{"compound": "Nb₂₉Se₆S₄", "space_group": "C2/m", "method": "r2SCAN", "heat of formation [eV atom⁻¹]": -0.5}